cubic Al2CuNi(110) slab (Fm-3m), 6.2 Å thick film; hybrid DFT (HSE06); DOS near E_F (about ±0.2 eV) 0.290 states/eV per atom